Simulation summary

Crystal, Symmetry, System, Method, Hole mass (harmonic mean over directions) [m_e], Energy relative to the unstrained cell [meV/atom], "Mean in-plane stress, positive in tension [GPa]"
Na2UF8, I4/mmm, +1.2% biaxial strain in the (001) plane, r²SCAN, 4.010, 0.526, 0.471